Simulation summary

zinc-blende gallium arsenide, complex of a Si-for-Ga substitution and a Be-for-Ga substitution (Si_Ga–Be_Ga), charge 0, Cs symmetry, local vibrational mode: the 6th highest of 6 / r2SCAN meta-GGA / change in harmonic wavenumber when the defect's silicon-28 atom is replaced by silicon-30 -9.8 cm⁻¹
wurtzite GaN in P63mc, Mn on Ga's site next to Si on Ga's site, charge 0, Cs symmetry, local vibrational mode: the 4th highest of 8, mainly a stretch of N-Si / r2SCAN meta-GGA (remark: may lie within the host's longitudinal optical band) / change in harmonic wavenumber when the defect's silicon-28 atom is replaced by silicon-30 -3.9 cm⁻¹